First-principles data

crystal, space group, method, volume [Å³ per atom]
MgCd4O5, R3m, MACE-MPA-0 (machine-learned potential), 16